First-principles data

formula; space group; functional; formation energy from the elements [eV atom⁻¹]
Al1 In3 Mg4; #123; DFT (r2SCAN); -0.1